DFT results

A neutral vanadium antisite on the bromine site (next to 3 V) in a sheet of Br6CdV2 (27-site supercell) was studied in r²SCAN (remark: not the ground state; doubtful), where its electron affinity equals 4.39 eV.

A 2D sheet of CdI2-type CaI2 (1 monolayer) was studied in r2SCAN+D3(BJ), where its electron affinity equals 2.68 eV.

Within r2SCAN+rVV10, a 2D sheet of ordered WSe0.5Te1.5 [Cm] (4-layer-thick film) (remark: doubtful) is found to have an electron affinity of 3.56 eV.

Within r²SCAN, CdGa2O6Sn(001) [C2/c] (thickness t = 5.5 Å) is found to have an electron affinity of 4.43 eV.

Within DFT-LDA, a 2D sheet of INbO2 [Pnma] (1 monolayer) is found to have an electron affinity of 4.96 eV.

Within GGA-PBEsol, Ge2SeSnTe2(010) [Cm] (thickness t = 6.3 Å) is found to have an electron affinity of 4.34 eV.

Within HSEsol, rutile O2Sn(101) [P42/mnm] (thickness t = 13.3 Å) is found to have an electron affinity of 6.11 eV. Experimentally, O2Sn (P42/mnm) has an electron affinity of 4.8 eV.

Within r2SCAN+rVV10, As4Ga2In3P(010) [Cm] (thickness t = 6.2 Å) is found to have an electron affinity of 4.57 eV.

Within rev-vdW-DF2, a 2D sheet of Mo2O11TaV [R3m] (2-layer-thick film) (remark: doubtful) is found to have an electron affinity of 7.95 eV.

Within HSE, Br4Cl2MnTl2(101) [I4/mmm] (thickness t = 22.8 Å) is found to have an electron affinity of 6.09 eV.

Al4As4InP(010) [Cm] (thickness t = 6.1 Å) was studied in rMS-RPBEl, where its electron affinity equals 4.77 eV.

NaRbSe(100) [P4/nmm] (thickness t = 12.0 Å) was studied in GGA-PBEsol, where its electron affinity equals 2.10 eV.

Within MGGAC, the (010) surface of CaWO4 [P2/c] (11.5 Å film) is found to have an electron affinity of 3.32 eV.

The (11-20) surface of Al4NP3 [R3m] (7.4 Å film) was studied in HSE, where its electron affinity equals 3.85 eV.

BiBrO2Sr(010) [P21/m] (thickness t = 6.4 Å) was studied in r2SCAN+D3(BJ)-ATM (remark: doubtful: the cell's symmetry or starting geometry may have kept it from a lower structure), where its electron affinity equals 1.77 eV.

A 2D sheet of HIOPb [C2/m] (2-layer-thick film) was studied in HISS, where its electron affinity equals 3.27 eV.